crystal, symmetry, functional, plasma energy ħω_p [eV], root-mean-square Fermi velocity [×10⁵ m/s], electrical resistivity times electron MFP [×10⁻¹⁶ Ω m²], lowest Drude plasma frequency [eV], maximum plasma frequency [eV], product of bulk resistivity and mean free path (ρ0λ) along the optimal axis [×10⁻¹⁶ Ω m²]
hexagonal Ti3Ir2Ga3, P-62m, r²SCAN, 2.12, 3.25, 37.5, 1.68, 2.79, 24.1